DFT results

Q: What does r²SCAN give for an O atom (bonded to 2 In and 2 Zn; to 1 In and 2 Zn without the defect; 3.88 Å from the defect) at an O vacancy holding one H (charge +1; as H on metal; the missing O was bonded to 1 In and 3 Zn; nearest metals In at 1.8 Å, Zn at 2.1 Å, Zn at 2.2 Å, Zn at 2.2 Å and In at 3.3 Å) in amorphous ternary oxide containing indium and zinc in a mole ratio of 1 to 3 (remark: such values missed their lab check; a learned potential made the glass)?
A: The quadrupole coupling C_Q of ¹⁷O is -1.79 MHz and the field-gradient asymmetry η is 0.39.

Task: estimate the r²SCAN result for an O atom (bonded to 3 In; 3.48 Å from the defect) at an O vacancy with one H 2.4 Å away (charge -1; as H on metal; the missing O was bonded to 1 In, 1 Ga and 2 Zn; the metals nearest to the vacant site are In at 1.7 Å, In at 1.9 Å, Ga at 2.5 Å, In at 2.5 Å and In at 3.4 Å) in amorphous InGaZnO_x (In/Ga/Zn molar ratio 3/2/1) (remark: such values missed their lab check; a learned potential made the glass; it may ionize in a larger cell; metals trap two of the electrons, and in HSE06 such forms are almost never as stable as charge +1).
Answer: quadrupole coupling C_Q of ¹⁷O 3.93 MHz and field-gradient asymmetry η 0.49

Task: estimate the LAK on r²SCAN geometries result for an O atom (bonded to 2 Ga and 1 Zn at 1.81 to 1.94 Å) (the higher in coupling of 2 such) in amorphous Ga-Zn oxide (Ga:Zn = 5:1) (defect-free, quenched sample 5) (remark: such values missed their lab check; a learned potential made the glass).
Answer: quadrupole coupling C_Q of ¹⁷O 5.25 MHz

Q: What does HSE06 on r²SCAN geometries give for an O atom (bonded to 2 In and 1 Ga; 3.15 Å from the defect) at interstitial H (charge -1; as a hydroxyl; nearest metals Ga at 2.6 Å, In at 2.6 Å, In at 2.6 Å, Ga at 3.1 Å and In at 3.2 Å) in amorphous In-Ga oxide (In:Ga = 1:1) (remark: such values missed their lab check; a learned potential made the glass; it may ionize in a larger cell; metals trap two of the electrons, and in HSE06 such forms are almost never as stable as charge +1; includes a lasting rearrangement of the glass)?
A: The quadrupole coupling C_Q of ¹⁷O is 3.48 MHz.

Q: What does LAK on r²SCAN geometries give for an O atom (bonded to 2 In and 1 Ga at 2.01 to 2.11 Å) in amorphous ternary oxide containing indium and gallium in a mole ratio of 2 to 1 (pristine, quenched model 3) (remark: such values missed their lab check; a learned potential made the glass)?
A: The quadrupole coupling C_Q of ¹⁷O is 3.24 MHz.

Task: estimate the HSE06 on r²SCAN geometries result for an O atom (bonded to 1 Ga and 3 Zn; 3.89 Å from the defect) at interstitial H (charge -1; as a hydroxyl; nearest metals Zn at 2.4 Å, In at 2.6 Å, Ga at 2.6 Å, Ga at 2.6 Å and Zn at 2.7 Å) in amorphous In-Ga-Zn oxide (In:Ga:Zn = 1:3:6) (remark: such values missed their lab check; a learned potential made the glass; metals trap two of the electrons, and in HSE06 such forms are almost never as stable as charge +1).
Answer: quadrupole coupling C_Q of ¹⁷O -2.56 MHz

Task: estimate the HSE06 on r²SCAN geometries result for an O atom (bonded to 2 Ga and 1 Zn; to 3 Ga and 1 Zn without the defect; 2.82 Å from the defect) at an O vacancy (charge 0; the missing O was bonded to 1 In and 2 Ga; nearest metals Ga at 1.5 Å, Ga at 1.6 Å, In at 2.3 Å, Zn at 2.9 Å and Zn at 2.9 Å) in amorphous InGaZnO_x (In/Ga/Zn molar ratio 1/2/1) (remark: such values missed their lab check; a learned potential made the glass).
Answer: quadrupole coupling C_Q of ¹⁷O 3.90 MHz

Q: What does HSE06 on r²SCAN geometries give for an O atom (bonded to 1 In, 1 Ga and 2 Zn; 2.64 Å from the defect) at an O vacancy holding one H (charge -1; as H on metal; the missing O was bonded to 3 In and 1 Zn; nearest metals In at 2.0 Å, Zn at 2.4 Å, In at 2.4 Å, In at 2.5 Å and Zn at 2.9 Å) in amorphous In-Ga-Zn oxide (In:Ga:Zn = 2:1:3) (remark: such values missed their lab check; a learned potential made the glass; metals trap two of the electrons, and in HSE06 such forms are almost never as stable as charge +1; includes a lasting rearrangement of the glass)?
A: The quadrupole coupling C_Q of ¹⁷O is 1.55 MHz.

Q: What does r²SCAN give for an O atom (bonded to 1 Ga and 2 Zn; 3.68 Å from the defect) at an O vacancy (charge 0; the missing O was bonded to 1 Ga and 2 Zn; nearest metals Ga at 1.5 Å, Zn at 1.5 Å, Zn at 2.1 Å, Ga at 3.2 Å and Zn at 3.4 Å) in amorphous Ga-Zn oxide (Ga:Zn = 1:2) (remark: such values missed their lab check; a learned potential made the glass; the sign means little, as η is near 1)?
A: The quadrupole coupling C_Q of ¹⁷O is -4.25 MHz and the field-gradient asymmetry η is 0.97.

Task: estimate the HSE06 on r²SCAN geometries result for an O atom (bonded to 3 In and 1 Zn; 3.59 Å from the defect) at interstitial H (charge +1; as a hydroxyl; nearest metals Zn at 2.4 Å, Zn at 2.5 Å, In at 2.6 Å, Zn at 2.6 Å and Zn at 3.0 Å) in amorphous In-Zn oxide (In:Zn = 2:1) (remark: such values missed their lab check; a learned potential made the glass; the sign means little, as η is near 1).
Answer: quadrupole coupling C_Q of ¹⁷O 1.37 MHz

Task: estimate the r²SCAN result for an O atom (bonded to 3 Ga; 2.84 Å from the defect) (the lower in coupling of 2 such) at an O vacancy with two H 3.9 and 4.1 Å away (charge 0; as two H on metals; the missing O was bonded to 3 Ga; the metals nearest to the vacant site are Ga at 2.1 Å, Ga at 2.1 Å, Ga at 2.8 Å, Ga at 2.9 Å and Ga at 2.9 Å) in amorphous ternary oxide containing indium and gallium in a mole ratio of 1 to 5 (remark: such values missed their lab check; a learned potential made the glass; includes a lasting rearrangement of the glass).
Answer: quadrupole coupling C_Q of ¹⁷O 4.83 MHz and field-gradient asymmetry η 0.20

Q: What does HSE06 on r²SCAN geometries give for an O atom (bonded to 3 In and 1 Zn; 2.70 Å from the defect) at an O vacancy holding two H (charge +2; as one H on metal and a hydroxyl; the missing O was bonded to 3 In; nearest metals In at 2.0 Å, In at 2.3 Å, In at 2.7 Å, Zn at 2.8 Å and In at 3.5 Å) in amorphous ternary oxide containing indium and zinc in a mole ratio of 5 to 1 (remark: such values missed their lab check; a learned potential made the glass)?
A: The quadrupole coupling C_Q of ¹⁷O is -1.09 MHz.

Q: What does HSE06 on r²SCAN geometries give for an O atom (bonded to 3 Ga; 2.57 Å from the defect) at an O vacancy holding one H (charge +1; as H on metal; the missing O was bonded to 2 Ga and 1 Zn; nearest metals Ga at 1.7 Å, Ga at 1.7 Å, Zn at 2.6 Å, Ga at 3.5 Å and Zn at 3.5 Å) in amorphous InGaZnO_x (In/Ga/Zn molar ratio 2/3/1) (remark: such values missed their lab check; a learned potential made the glass; includes a lasting rearrangement of the glass)?
A: The quadrupole coupling C_Q of ¹⁷O is 5.95 MHz.

Task: estimate the LAK on r²SCAN geometries result for an O atom (bonded to 1 Ga and 4 Zn; to 1 Ga and 3 Zn without the defect; 3.39 Å from the defect) at an O vacancy holding one H (charge -1; as H on metal; the missing O was bonded to 1 Ga and 2 Zn; nearest metals Zn at 1.4 Å, Ga at 1.8 Å, Zn at 2.0 Å, Zn at 3.4 Å and In at 3.6 Å) in amorphous InGaZnO_x (In/Ga/Zn molar ratio 1/1/4) (remark: such values missed their lab check; a learned potential made the glass; it may ionize in a larger cell; metals trap two of the electrons, and in HSE06 such forms are almost never as stable as charge +1).
Answer: quadrupole coupling C_Q of ¹⁷O 3.10 MHz

Q: What does LAK on r²SCAN geometries give for an O atom (neighbours Ga at 1.85 Å (which has 4 O), Ga at 1.88 Å (4 O), Ga at 1.89 Å (5 O); 3.83 Å from the defect) at an O vacancy (charge +2; the missing O was bonded to 1 In and 2 Ga; nearest metals Ga at 2.1 Å, In at 2.1 Å, Ga at 2.6 Å, Ga at 3.0 Å and In at 3.5 Å) in amorphous InGaZnO_x (In/Ga/Zn molar ratio 1/4/1) (remark: such values missed their lab check; a learned potential made the glass)?
A: The quadrupole coupling C_Q of ¹⁷O is 5.84 MHz and the field-gradient asymmetry η is 0.10.

Q: What does HSE06 on r²SCAN geometries give for an O atom (bonded to 2 In and 1 Ga; 3.78 Å from the defect) at an O vacancy holding two H (charge +2; as one H on metal and a hydroxyl; the missing O was bonded to 4 In; nearest metals In at 2.2 Å, In at 2.2 Å, In at 2.2 Å, In at 2.7 Å and In at 3.8 Å) in amorphous ternary oxide containing indium and gallium in a mole ratio of 3 to 1 (remark: such values missed their lab check; a learned potential made the glass)?
A: The quadrupole coupling C_Q of ¹⁷O is 5.63 MHz.